Calculations on ErZnAsO (P4/nmm) with DFT-r2SCAN yield a shear modulus of 40.2 GPa, a Young's modulus of elasticity of 104 GPa, a Poisson's ratio σ of 0.30, a ρ of 8.01 g/cm^3, a hydrostatic bulk modulus of 85.2 GPa and a universal anisotropic index of 1.6. Calculations on Mg7Ni2Cu2 (C2/m) with DFT-r2SCAN yield a resistivity × MFP, worst axis of 20.9 ×10⁻¹⁶ Ω m². With DFT-r2SCAN, we obtain for YOsB4 (Pbam) a DOS at EF of 0.14 per eV per atom. With DFT-r2SCAN, we obtain for Nb4ZnGe (P4/mcc) an average volume per atom of 16.9 Å³ per atom. With DFT-r2SCAN, we obtain for BaRhZn2 (R3m) an enthalpy of formation of -0.38 eV/atom. With DFT-HSE06, we obtain for Cs3Cd2Cl4F3 (#44) a calculated minimum direct energy gap of 5.06 eV and a calculated band gap with SOC of 4.70 eV. Calculations on LiLaCd2O4 (#63) with DFT-r2SCAN yield an energy above hull (E_hull) of 40 meV/atom, an atomization energy per atom of 4.49 eV/atom and a ρ of 6.97 g/cm^3. Calculations on Fe2Sb3 (#167) with DFT-r2SCAN yield a NN Fe–Fe separation of 2.49 Å and a shortest Fe–Sb bond length of 2.62 Å. Calculations on CaAg2SiS4 (#23) with DFT-r2SCAN yield an electric field gradient Vzz at Si of 0.37 ×10²¹ V/m², an EFG asymmetry (Si) of 0.31, an electric field gradient Vzz at S of 9.02 ×10²¹ V/m², an EFG asymmetry (S) of 0.65, a magnitude of the S quadrupole coupling constant of 15.1 MHz and a highest S NQR frequency of 8.09 MHz. Calculations on Ca2MgAu2Ga3 (#8) with DFT-r2SCAN (remark: metallic, and in good metals electrons carry most of the heat) yield a B/G ratio of 1.95, a longitudinal acoustic velocity of 3.95 km/s, a S-wave velocity VS of 2.18 km/s, an average speed of sound of 2.43 km/s, a characteristic Debye temperature Θ of 264 K and a theoretical minimum κL of 0.62 W/(m·K). Calculations on CsDyZnSe3 (#63) with r2SCAN+rVV10 yield a B/G ratio of 1.52, a longitudinal acoustic velocity of 3.15 km/s, a S-wave velocity VS of 1.87 km/s, an average speed of sound of 2.07 km/s, a characteristic Debye temperature Θ of 199 K and a theoretical minimum κL of 0.40 W/(m·K). Calculations on cubic perovskite RbPbF3 (Pm-3m) with r2SCAN with spin–orbit coupling yield a r2SCAN-calculated gap including spin-orbit effects of 2.14 eV. Calculations on Na6CdF12 (#148) with DFT-r2SCAN yield an avg. Bader charge (Na) of 0.91 e, an avg. Bader charge (Cd) of 1.63 e and an avg. Bader charge (F) of -0.59 e. Calculations on Na6GaF12 (#148) with DFT-r2SCAN yield an electric field gradient Vzz at Na of 0.86 ×10²¹ V/m², an EFG asymmetry (Na) of 0.17, a magnitude of the Na quadrupole coupling constant of 2.17 MHz, a highest Na NQR frequency of 1.09 MHz, an electric field gradient Vzz at Ga of 2.19 ×10²¹ V/m² and an EFG asymmetry (Ga) of 0.00. With DFT-HSE06, we obtain for Cu2ZrTe2Se (#12) a calculated electronic band gap of 0.70 eV. With DFT-r2SCAN, we obtain for Ti4Zn2O (#227) an unscreened Drude plasma energy of 1.38 eV, a position of the lowest plasmon resonance of 15.63 eV, a solar energy absorption of an opaque layer of 44 %, a visible transmittance T_vis at a film thickness of 10 nm of 20 % and an average interband contribution to Im(ε) in the 800–2500 nm range of 35. With r2SCAN+rVV10, we obtain for Ce3ScO4Br4 (Amm2) an electric field gradient Vzz at Sc of 7.27 ×10²¹ V/m², an EFG asymmetry (Sc) of 0.55, a magnitude of the Sc quadrupole coupling constant of 38.7 MHz and a highest Sc NQR frequency of 8.03 MHz. Calculations on Ca2Ni5C3 (#127) with DFT-r2SCAN yield an Im ε_inter at ħω = 3 eV of 7.8 and an Im ε_inter at ħω = 5 eV of 3.6. Calculations on NaBiMnSe3 (P21/m) with r2SCAN+rVV10 yield a modulus of the Mn atomic spin moment with SO coupling of 4.11 μB. With DFT-HSE06, we obtain for ScPaTi2O8 (#82) a calculated minimum direct energy gap of 4.61 eV, a calculated band gap with SOC of 4.35 eV and a calculated minimum direct band gap with spin-orbit coupling of 4.41 eV. With DFT-HSE06, we obtain for Ba2HOAt (#12) a calculated electronic band gap of 4.12 eV. With r2SCAN+rVV10, we obtain for RbY5Se8 (#12) an energy above hull (E_hull) of 19 meV/atom, an atomization energy per atom of 5.29 eV/atom and a ρ of 4.61 g/cm^3. With DFT-r2SCAN, we obtain for Ti6CrFe5 (#71) a shortest Ti–Fe bond length of 2.57 Å and a shortest Ti–Cr bond length of 2.63 Å. Calculations on Ba3Zn4Sn2 (C2/m) with DFT-r2SCAN yield an average QTAIM atomic volume of Ba of 30.1 Å3, an average QTAIM atomic volume of Zn of 26.5 Å3 and an average QTAIM atomic volume of Sn of 40.2 Å3. Calculations on LaNi12B6 (#36) with DFT-r2SCAN yield a CIE 1976 lightness of 78, an a* of 1, a b* (CIELAB color) of 5 and a C*ab of 6. Calculations on FePd5Se (#123) with DFT-r2SCAN yield an enthalpy of formation of -0.19 eV/atom. With DFT-r2SCAN, we obtain for La3Ta2N5Se2 (#139) an electric field gradient Vzz at Ta of 36.7 ×10²¹ V/m², an EFG asymmetry (Ta) of 0.00, a magnitude of the Ta quadrupole coupling constant of 2816 MHz, a highest Ta NQR frequency of 604 MHz, an electric field gradient Vzz at Se of 6.68 ×10²¹ V/m² and an EFG asymmetry (Se) of 0.00. Calculations on Eu(SH)Br (#186) with r2SCAN+rVV10 yield a density of states effective mass for electrons of 0.97 mₑ, a 300 K effective density of conduction-band states NC of 2.4e+19 per cm³, an E(next same-spin CB) − E(lowest CB) of 0.47 eV, an energy separation to the opposite-spin conduction band minimum of 0.44 eV, an effective mass of a hole (m*h) of 39 mₑ and an effective hole mass for density of states calculations of 27 mₑ. Calculations on BaMgIrAl2 (#123) with DFT-r2SCAN yield an Im ε_inter at ħω = 3 eV of 17 and an Im ε_inter at ħω = 5 eV of 6.1. With DFT-r2SCAN, we obtain for the Mössbauer hyperfine parameters of 151Eu in EuAg5 (#191) a europium isomer shift referenced to EuF3 of -9.6 mm/s, an eQV_zz(Eu) of 11.03 mm/s, an electric field gradient Vzz at Eu of 8.78 ×10²¹ V/m² and an EFG asymmetry (Eu) of 0.00. Calculations on SrLaIr2Ge4 (Amm2) with DFT-r2SCAN yield a CIE 1976 lightness of 74, an a* of 3, a b* (CIELAB color) of 7 and a C*ab of 7. Calculations on FeRu (P4/mmm) with DFT-r2SCAN yield an Im ε_inter at ħω = 0.5 eV of 81, an Im ε_inter at ħω = 0.75 eV of 63, an Im ε_inter at ħω = 1 eV of 55, an Im ε_inter at ħω = 1.25 eV of 52, an Im ε_inter at ħω = 1.5 eV of 46 and an Im ε_inter at ħω = 2 eV of 35.